DFT results

YTiAu6 (space group Pmm2); SevenNet-l3i5 (machine-learned potential); lowest optical phonon at the zone centre (negative if imaginary): 36.03 cm⁻¹
Rb5CuBiAs (space group R3m); SevenNet-l3i5 (machine-learned potential); lowest optical phonon at the zone centre (negative if imaginary): 31.76 cm⁻¹
Be8Ta3Ti (space group Fmmm); DFT-PBEsol; lowest optical phonon at the zone centre (negative if imaginary): -57.22 cm⁻¹
monoclinic Mn$_8$Te$_3$Se$_5$ (space group Cm, #8); rVV10 (remark: not the ground state); lowest optical phonon at the zone centre (negative if imaginary): 41.26 cm⁻¹
orthorhombic FeCoPd (space group Pnma, #62); DFT-PBEsol; lowest optical phonon at the zone centre (negative if imaginary): 80.71 cm⁻¹
orthorhombic Be$_2$C$_3$ (space group Pnnm, #58); MACE-MPA-0 (machine-learned potential) (remark: doubtful: it relaxed to a cell whose proportions differ from the given one's by over 8%); lowest optical phonon at the zone centre (negative if imaginary): 193.1 cm⁻¹
RbMg4Sb3 (space group P4/mmm); SevenNet-0 (machine-learned potential); lowest optical phonon at the zone centre (negative if imaginary): 32.42 cm⁻¹
SrCoSb (space group P63/mmc); DFT-PBEsol; lowest optical phonon at the zone centre (negative if imaginary): 62.64 cm⁻¹
hexagonal close-packed nickel; DFT-PBEsol; lowest optical phonon at the zone centre (negative if imaginary): 142.3 cm⁻¹
Fe3Cu (space group Pm-3m); DFT-r2SCAN (remark: doubtful); lowest optical phonon at the zone centre (negative if imaginary): 178.7 cm⁻¹
cubic Rb$_2$TaBr$_6$ (space group Fm$\bar{3}$m, #225); PET-MAD-S 1.6 (machine-learned potential); lowest optical phonon at the zone centre (negative if imaginary): 11.99 cm⁻¹
rhombohedral In$_4$C$_3$ (space group R$\bar{3}$m, #166); SevenNet-0 (machine-learned potential); lowest optical phonon at the zone centre (negative if imaginary): 57.45 cm⁻¹
tetragonal RuPt (space group P4/mmm, #123); vdW-DF-C09; lowest optical phonon at the zone centre (negative if imaginary): 157.8 cm⁻¹
tetragonal V$_3$Pd$_2$Pt (space group P4/mmm, #123); DFT-PBEsol; lowest optical phonon at the zone centre (negative if imaginary): 80.96 cm⁻¹
Pt2NiSn (space group P4/mmm); DFT-HSE06; lowest optical phonon at the zone centre (negative if imaginary): 85.82 cm⁻¹
orthorhombic MgPb$_2$SeTe$_2$ (space group Immm, #71); DFT-r2SCAN; lowest optical phonon at the zone centre (negative if imaginary): -132.4 cm⁻¹
cubic magnesium silicide (space group Fm$\bar{3}$m, #225), +2.4% axial strain in the [111] direction; PBEsol+D3(BJ); lowest optical phonon at the zone centre (negative if imaginary): 276.6 cm⁻¹
CoCu7 (space group P-6m2); SevenNet-l3i5 (machine-learned potential); lowest optical phonon at the zone centre (negative if imaginary): 110.4 cm⁻¹
hexagonal SrAg$_4$Zn (space group P$\bar{6}$m2, #187); DFT-PBEsol; lowest optical phonon at the zone centre (negative if imaginary): 55.45 cm⁻¹
CuPt-ordered Ga2PAs (space group R3m), at 0.5 GPa; DFT-r2SCAN; lowest optical phonon at the zone centre (negative if imaginary): 74.32 cm⁻¹
tetragonal Pb$_2$CdO$_3$ (space group I4/mmm, #139); DFT-PBEsol; lowest optical phonon at the zone centre (negative if imaginary): -90.77 cm⁻¹
cubic CuZr (space group Pm$\bar{3}$m, #221), uniaxially strained by +4.5% along [111], zero transverse strain; MACE-MPA-0 (machine-learned potential); lowest optical phonon at the zone centre (negative if imaginary): 95.27 cm⁻¹
tetragonal Y$_6$AlN$_7$ (space group I4/mmm, #139); PET-OMat-S (machine-learned potential); lowest optical phonon at the zone centre (negative if imaginary): -309.8 cm⁻¹
monoclinic Sr$_2$ZrBiO$_6$ (space group P2$_1$/c, #14); MACE-MPA-0 (machine-learned potential); lowest optical phonon at the zone centre (negative if imaginary): 57.66 cm⁻¹
MgTa4InC2 (space group P-6m2); PET-OMat-S (machine-learned potential); lowest optical phonon at the zone centre (negative if imaginary): 45.59 cm⁻¹
monoclinic B$_2$ClBr$_5$ (space group Pm, #6); PET-MAD-S 1.6+D3(BJ) (machine-learned potential); lowest optical phonon at the zone centre (negative if imaginary): 28.20 cm⁻¹
trigonal Nb$_3$TiC$_2$Sn$_2$ (space group P3m1, #156); PET-OMAD-S (machine-learned potential); lowest optical phonon at the zone centre (negative if imaginary): 72.51 cm⁻¹
orthorhombic Ti$_4$MoGeSi$_2$ (space group Imm2, #44); DFT-PBEsol; lowest optical phonon at the zone centre (negative if imaginary): 45.41 cm⁻¹
orthorhombic BaCaHg$_2$Bi$_4$ (space group Imma, #74); PET-OMAD-S (machine-learned potential); lowest optical phonon at the zone centre (negative if imaginary): 13.62 cm⁻¹
hexagonal molybdenum phosphide (space group P6$_3$/mmc, #194); DFT-r2SCAN; lowest optical phonon at the zone centre (negative if imaginary): 169.1 cm⁻¹
CoP2 (space group Pa-3); PET-OMat-S (machine-learned potential); lowest optical phonon at the zone centre (negative if imaginary): 63.96 cm⁻¹
NbTa5Mo6 (space group Immm); PET-OMat-S (machine-learned potential); lowest optical phonon at the zone centre (negative if imaginary): 108.0 cm⁻¹